Computed values

Compound & Case & Functional & Remark & Solute-to-nearest-O distance for the Cu solute [Å] & Solute-to-nearest-Ru distance for the Cu solute [Å] & Solute-to-nearest-Al distance for the Cu solute [Å] & q$_{Bader}$ of the Cu solute [e] & Cu solute Voronoi volume [Å^3] \\
\hline
Cu substituting for Ru at the coincidence interface of RuAl(110) with O-terminated α-quartz SiO2(0001) & most stable site, one solute atom per 1.26 nm², matched at 10:6 surface cells, rotated by 0°, SiO2 strained by 1.1% and -1% & DFT (r2SCAN) & an idealized interface, with no sites tried inside the SiO2; the partner has distorted; may not be fully relaxed; the host has moments that may be an artifact; the interface was relaxed in a higher electronic state & 2.02 & 2.49 & 2.50 & -0.18 & 16.0 \\